reaction Ru(Me-amd)2(CO)2* → Ru(CH3NC(CH3)NCH2)(Me-amd)(CO)2* + H* on Ru(0001) precovered with 5.0 H per nm², 1.59 nm² cell, Me-amd: N,N'-dimethylacetamidinate | rev-vdW-DF2 (remark: this method missed its lab check on clean surfaces' barriers; the search may have missed a lower arrangement of the layer; the clean surface was searched harder than the layer) | energy of the transition state less that on the clean surface, both relative to the gas: 0.21 eV